Calculated properties

According to r2SCAN, the (010) surface of magnesium palladium phosphide (MgPd3P) [P2_1/m, monoclinic] (d_slab = 3.9 Å) has a surface energy σ of 1.0 J/m^2.

At the r2SCAN level, intermetallic FeIr5 [Cm, monoclinic] shows a cell length a of 9.877 Å, a unit cell dimension b of 2.720 Å, a unit-cell edge length c of 6.447 Å, a calculated density of 20.14 g/cm³, an avg. NN distance rNN of 2.665 Å and a lattice parameter β (conventional cell) of 104.5 °.